Calculations on CuZn2ScSe4 in I-42m (-3% biaxial strain in the (001) plane) with GGA-PBE (remark: doubtful) yield a strain perpendicular to the (001) plane of 3.891 %.

With GGA-PBE, we obtain for alpha-cristobalite GeO2 in P41212 (-0.8% biaxial strain in the (001) plane) a strain perpendicular to the (001) plane of 0.431 %.

Calculations on ScSbGe2Te2 in P4mm (+1% biaxial strain in the (001) plane) with GGA-PBEsol yield a strain perpendicular to the (001) plane of -0.862 %.

With GGA-PBEsol, we obtain for WMoO6 in P4/nmm (+1.5% biaxial strain in the (001) plane) a strain perpendicular to the (001) plane of -1.220 %.

Calculations on Hf3Nb2O10 (hafnium niobium oxide) in I4/mmm (+2.4% biaxial strain in the (001) plane) with r²SCAN yield a strain perpendicular to the (001) plane of -1.097 %.

Calculations on Hf2TiCN2 in I4mm (+0.5% biaxial strain in the (001) plane) with GGA-PBEsol yield a strain perpendicular to the (001) plane of -0.196 %.

With r²SCAN, we obtain for Sr3HfMn2O9 in P4mm (-0.75% biaxial strain in the (001) plane) a strain perpendicular to the (001) plane of 0.524 %.

With GGA-PBE, we obtain for ordered Sn0.5Ge0.5C7 in P-4m2 (+0.5% biaxial strain in the (001) plane) a strain perpendicular to the (001) plane of -0.239 %.

Calculations on Fe5Co3Pt2 in P4/mmm (-3% biaxial strain in the (001) plane) with GGA-PBEsol yield a strain perpendicular to the (001) plane of 4.139 %.

Calculations on Cu2PbGeS4 in I-4 (+1.2% biaxial strain in the (001) plane) with r²SCAN yield a strain perpendicular to the (001) plane of -1.692 %.

Calculations on Ruddlesden-Popper ZrSr2O4 in I4/mmm (-3% biaxial strain in the (001) plane) with r²SCAN yield a strain perpendicular to the (001) plane of 1.940 %.

With GGA-PBEsol, we obtain for silver(II) oxide in P4_2/mmc (+0.8% biaxial strain in the (001) plane) a strain perpendicular to the (001) plane of -0.825 %.

With GGA-PBEsol, we obtain for GaInPAs in P-4m2 (-0.75% biaxial strain in the (001) plane) a strain perpendicular to the (001) plane of 0.742 %.

Calculations on SrCu2O2 (strontium copper oxide) in I4_1/amd (+3% biaxial strain in the (001) plane) with GGA-PBE yield a strain perpendicular to the (001) plane of -2.064 %.

Calculations on Mn2Na2AsSb in P4mm (-1.5% biaxial strain in the (001) plane) with GGA-PBEsol yield a strain perpendicular to the (001) plane of 1.143 %.

Calculations on BaMnGe (barium manganese germanide) in P4/nmm (-1.6% biaxial strain in the (001) plane) with GGA-PBE yield a strain perpendicular to the (001) plane of 2.511 %.

With GGA-PBE, we obtain for scheelite lanthanum niobate (+0.5% biaxial strain in the (001) plane) a strain perpendicular to the (001) plane of -0.447 %.

With LDA, we obtain for Y6AlC2Pb in P4/mmm (-2% biaxial strain in the (001) plane) a strain perpendicular to the (001) plane of 0.719 %.

Calculations on Ga2InB2P5 in I-4m2 (-0.5% biaxial strain in the (001) plane) with GGA-PBEsol yield a strain perpendicular to the (001) plane of 0.343 %.

Calculations on Na4LiF5 in I4/mmm (-2% biaxial strain in the (001) plane) with GGA-PBE yield a strain perpendicular to the (001) plane of 1.105 %.